Calculated properties

Q: What does r²SCAN+U give for AcMoO4 (I41/a)?
A: The zz component of the O electric-field-gradient tensor in its principal axis system is -3.92 ×10²¹ V/m², the O quadrupolar asymmetry parameter η_Q is 1, the abs(C_Q) for O is 2.43 MHz and the max. NQR freq. (O) is 0.642 MHz.

Q: What does r²SCAN+rVV10 give for C10H12ClNO (P-1)?
A: The formation energy is -0.2 eV per atom.